DFT results

We ran DFT-PBE on TiIrCoNi in Pmmm and found that its volume is 12.7 Å^3/atom.